DFT results

monoclinic ordered Cd0.6Zn0.4Te (Cm) was studied in DFT-PBEsol, where its transverse wave speed cT in a polycrystalline solid equals 1.724 km s⁻¹ and its elastic Debye temperature θD equals 182.2 K. Within WC, monoclinic AsAu2Ba2BiPt2Sb2 (Pm) is found to have a calculated E_gap of 0.00 eV.